First-principles data

compound; space group; case; method; remark; electron effective mass [electron masses]; experimental value
BaPbTi2O6; Amm2; -; DFT (PBE); -; 0.77; -
Cd4TeSeS2; Cm; -; DFT (PBEsol); -; 0.07; -
Ge3Si7; R3m; -; RPBE; -; 0.28; -
MgGeNP; P3m1; +2% uniaxial strain along [11-20], other dimensions held; LAK; -; 0.33; -
HfZr2SiO8; Pmmm; -; DFT (PBEsol); -; 0.55; -
α-LiH2N; I-4; -4.5% biaxial strain in the (110) plane; DFT (PBEsol); -; 0.55; -
Pb2O3; P2_1/c; -; DFT (PBEsol); doubtful; 0.87; -
CsNiP3O9; R3; -; optB86b-vdW+U; doubtful; 5.19; -
HfPtS4; P2/m; uniaxial [001] strain of +1.6%; TPSS; -; 0.42; -
ferroelectric orthorhombic ZrO2; -; -1% (001) biaxial strain; r2SCAN meta-GGA; doubtful; 1.26; -
Cd3ZnSe2Te2; Cm; uniaxial [001] strain of -3%; DFT-LDA; -; 0.05; -
MnSiN2; Pna21; +0.5% biaxial strain in the (010) plane; r2SCAN meta-GGA; -; 2.76; -
cubic LaAlO3; Pm-3m; [001], [110] shear strain component = +3.38%; WC; -; 0.52; -
Ba3ZnP2S; P4/mmm; -; DFT (PBE); -; 0.43; -
Mg4Se3S5; P1; -; r2SCAN meta-GGA; -; 0.26; -
Pb2SnTiO6; P4/mmm; -; DFT (PBE); doubtful; 0.73; -
ScInN2; R-3m; under uniaxial strain of +4.5% in the [1-100] direction, other dimensions fixed; DFT (PBE); -; 0.19; -
MgS; P63mc; -; DFT (PBEsol); -; 0.25; -
Sc5AlN6; P-6m2; -; r²SCAN+rVV10; -; 0.48; -
Li2TaNbO6; R3; +1.6% biaxial strain in the (0001) plane; mBJ; doubtful; 1.95; -
Li4TiO4; Cmcm; -; DFT-LDA; doubtful; 4.13; -
Cs2Pt3S2Se2; Fmm2; +2% biaxial strain in the (001) plane; RPBE; doubtful; 1.09; -
GeSi3O8; P3; -; r²SCAN+D3(BJ); -; 0.62; -
Ca3SeTe2; P-6m2; -; rev-vdW-DF2; -; 0.45; -
Sr2ScNbO6; I4/m; uniaxial [100] strain of -1.5%; r2SCAN meta-GGA; doubtful: the result may have an error that comes from the set-up or the analysis; 0.81; -
Sc2InAl2N5; C2/m; -; DFT (PBE); -; 0.54; -
Na3As-type Na3Sb; -; -; rSCAN; -; 0.11; -
MoTe2; -; sheet; DFT-LDA; -; 0.58; -
Ag2CdSiSe4; I-4; -; PBE+D3(BJ); -; 0.09; -
Li8Se3O; Pm-3m; on the lattice of Li8S3O; revPBE; -; 0.44; -
In4Ga4SSe7; Pm; -1.2% uniaxial strain along [010]; PBE+D3(BJ); -; 0.10; -
lime (CaO); -; -; r2SCAN meta-GGA; -; 0.57; CaO (phase not stated): electron mass 0.5 m_e (700 K, Hall mobility)